Calculated properties

Calculations on AgYSb<sub>2</sub> in P4/nmm with r²SCAN yield an atomic volume of 24.6 Å³/atom. Calculations on MgHgSn2P2 in P-3m1 with r²SCAN+rVV10 yield an atomic volume of 22.5 Å³/atom.